Q: What does optB88-vdW on rev-vdW-DF2 geometries give for an ordered monolayer of the sulfonic acid C12H26O3S (R-SO3H → RSO3* + ½ H2, R = dodecyl) on bare Pt(111) (3.75 molecules per nm², 1 per cell) (remark: this kind of calculation missed its lab check; such changes were mostly too negative; noisy by about 0.05 eV)?
A: The change in work function on coating is -0.20 eV.

Task: estimate the r²SCAN result for a Ga atom (bonded to 4 O at 1.82 to 1.89 Å) in indium gallium oxide (amorphous, 1 In per 2 Ga) (defect-free, quenched sample 7) (remark: such values missed their lab check; a learned potential made the glass).
Answer: quadrupole coupling C_Q of ⁷¹Ga -14.7 MHz and field-gradient asymmetry η 0.84

Q: What does DD-r2SCAN give for O replacing F (O_F) in cubic calcium fluoride (net spin 1 μB at charge +2 and 0 μB at charge +1) (remark: such values missed their lab check)?
A: The relaxation energy (charge +2, from the geometry of charge +1) is 2.21 eV, the Huang Rhys factor (charge +2, from the geometry of charge +1) is 64, the effective phonon energy (charge +2, along the +2/+1 configuration coordinate) is 30 meV, the relaxation energy (charge +1, from the geometry of charge +2) is 2.40 eV, the Huang Rhys factor (charge +1, from the geometry of charge +2) is 70 and the effective phonon energy (charge +1, along the +2/+1 configuration coordinate) is 30 meV.

Task: estimate the LAK with a full core hole on r2SCAN geometries result for an O atom (neighbours Ga at 1.87 Å (which has 4 O), In at 2.09 Å (5 O), In at 2.21 Å (7 O), Zn at 2.44 Å (5 O)) in amorphous multicomponent oxide with In, Ga and Zn cations in a mole ratio of 1:1:2 (defect-free, quenched sample 5, 1 eV broadening, energy scale calibrated to ZnO's measured peak) (remark: such values missed their lab check; a learned potential made the glass).
Answer: onset of the O K-edge absorption (where the cross-section reaches 0.25 Mb) 531.36 eV, centroid of the O K-edge absorption (over 528 to 548 eV) 538.52 eV, peak energy of the O K-edge absorption (1st of 2 peaks) 532.9 eV and peak energy of the O K-edge absorption (2nd of 2 peaks) 537.1 eV

Task: estimate the r2SCAN molecular dynamics result for one impact of a neutral 50 eV Ar atom on β-Si₃N₄(0001), 6.0 nm⁻² NH₂ + 6.0 nm⁻² NH, + 2.7 nm⁻² HCl (incident along the normal, on a line that passes 1.67 Å from Cl 1.9 Å above the top and 1.51 Å from H 0.5 Å above the top, slab at 0 K, at the moment of the greatest force on the projectile) (remark: one trajectory, not a mean).
Answer: force on the projectile 21.0 eV/Å, distance from the projectile to the nearest H atom 1.75 Å, depth of the projectile (below the host's highest atom, negative above it) 0.68 Å and kinetic energy of the projectile 28.56 eV

Q: What does HSE06-D3//r2SCAN+rVV10 give for OH* on rutile GeO₂(110) fluorinated with 5.6 on-top and 5.6 bridging F per nm² (coverage 0.93 per nm², intact) (remark: not checked against measurements; depends on the slab's thickness)?
A: The adsorption energy (negative if bound) is -0.26 eV.

Q: What does HSE06 give for a Ge vacancy near the interface of SiO2 on Si0.75Ge0.25(110) strained to Si (4.8 Å into the Si0.75Ge0.25 from interface 1, at a site bonded to 1 Ge + 3 Si, Fermi level at the VBM of Si0.75Ge0.25, against Ge) (remark: one site in one model; the defect moves or rebonds away from this site; its rebonding leaves an atom further out short of a bond; not converged with the cell's size; not checked against measurements)?
A: The formation energy (charge -3) is 5.61 eV and the formation energy (charge -4) is 6.79 eV.

Task: estimate the PBEsol on HSE06 geometries result for a W–F defect pair (W_Hf–F_O) in ordered Hf₀.₅Zr₀.₅O₂ in Pc (polar orthorhombic phase, Hf and Zr in alternate (001) planes, charge +1, spin 1, on the O site with 2 Hf and 1 Zr at a mean 2.11 Å, about C1 symmetry, nucleus: Zr with 7 O at 2.03 to 2.29 Å, 3.38 Å from the atom with the most spin).
Answer: net spin on the atom (in its Voronoi cell) 0.010 electrons

Q: What does ωB97M-V/C-PCM//B3LYP-D4 give for the aqueous cleavage of the Si-O bond of Si(CH3)2-O in the ring Si(CH3)2O(SiH2O) (a cluster model of a low-k organosilicate) by water (helped by H3PO4) (3 further explicit waters, etchant at 1 mol/L, associative path) (remark: this method missed its lab check; a structure keeps a stray imaginary mode)?
A: The Gibbs energy of the product complex relative to the separated reactants (25 °C) is -83.0 kJ/mol.

Task: estimate the RPBE on r2SCAN geometries result for Ca replacing Ni (Ca_Ni) in NiSi (nickel monosilicide) in Pnma (remark: not checked against measurements).
Answer: solution energy (against bulk Ca and bulk Ni) 4.04 eV

Task: estimate the r²SCAN result for Fe on Si's site at the Si core of the 90° Shockley partial in SiC in F-43m (Burgers vector 1/6⟨112⟩, line along ⟨110⟩, glide plane (111), core structure: glide set, with the double-period reconstruction, one defect per 12.3 Å of line) (remark: not checked against measurements).
Answer: transition level above the bulk valence band (+1/0, at the core) 0.83 eV, transition level above the bulk valence band (0/-1, at the core) 1.59 eV, transition level above the bulk valence band (+1/0, in the bulk) 0.65 eV and transition level above the bulk valence band (0/-1, in the bulk) 0.93 eV

Task: estimate the r²SCAN result for Fe on Ti's site in rhombohedral BaTiO3 in R3m.
Answer: distance from the Fe atom to its nearest neighbour, O (charge +3) 1.83 Å, displacement of the Fe atom from the lattice site (charge +3) 0.13 Å, distance from the Fe atom to its nearest neighbour, O (charge +2) 1.79 Å, displacement of the Fe atom from the lattice site (charge +2) 0.11 Å, distance from the Fe atom to its nearest neighbour, O (charge +1) 1.78 Å and displacement of the Fe atom from the lattice site (charge +1) 0.08 Å